First-principles data

Nb2Pd (Fmmm, No. 69), (100) plane strained biaxially by +1%, remaining dimensions unchanged / LDA / density of states N(E) averaged over approximately EF ± 0.2 eV: 0.710 states/eV per atom / mean Fermi speed: 5.120 10⁵ m/s / energy difference ΔE with respect to the unstrained lattice: 4.153 meV atom⁻¹ / average in-plane stress (tensile positive): 4.382 GPa
HfAu4 (I4/m, No. 87) / AM05 / density of states N(E) averaged over approximately EF ± 0.2 eV: 0.262 states/eV per atom
2H-NbSe2 / r2SCAN / density of states N(E) averaged over approximately EF ± 0.2 eV: 0.928 states/eV per atom
ZrCu2Ga (P63/mmc), on the lattice of ZrCu2Sn / WC / density of states N(E) averaged over approximately EF ± 0.2 eV: 0.532 states/eV per atom
TiVMoRu (F-43m, No. 216), in the unit cell of TiVMoCo / SCAN / density of states N(E) averaged over approximately EF ± 0.2 eV: 0.716 states/eV per atom / mean Fermi speed: 4.435 10⁵ m/s
Co2ZrGe2 (I4/mmm, No. 139), (110)-plane biaxial strain: -1.6% / HSE06 / density of states N(E) averaged over approximately EF ± 0.2 eV: 0.321 states/eV per atom / energy difference ΔE with respect to the unstrained lattice: 9.113 meV atom⁻¹ / average in-plane stress (tensile positive): -6.603 GPa
BaPtTe (P-6m2, No. 187) / r2SCAN / density of states N(E) averaged over approximately EF ± 0.2 eV: 0.103 states/eV per atom
YNi2Ge (P63/mmc) / LDA / density of states N(E) averaged over approximately EF ± 0.2 eV: 0.654 states/eV per atom
BaIn2 (Imma) / LDA / density of states N(E) averaged over approximately EF ± 0.2 eV: 0.211 states/eV per atom
RbNaCdF6 (P312, No. 149), +4.5% shear deformation between [11-20] and [0001] / PBEsol / density of states N(E) averaged over approximately EF ± 0.2 eV: 1.216 states/eV per atom / energy difference ΔE with respect to the unstrained lattice: 1.135 meV atom⁻¹ / shear stress σs: 0.416 GPa
Pd2Si3 (P6_3/mmc, No. 194), uniaxial strain ε = +1.2% along [0001] / r2SCAN+rVV10 / density of states N(E) averaged over approximately EF ± 0.2 eV: 0.259 states/eV per atom / energy difference ΔE with respect to the unstrained lattice: 1.231 meV atom⁻¹ / applied uniaxial stress (σ > 0 for tension): 1.955 GPa
Y2AsSe (Pmmn, No. 59), in the unit cell of La2AsSe / HSE06 / density of states N(E) averaged over approximately EF ± 0.2 eV: 0.270 states/eV per atom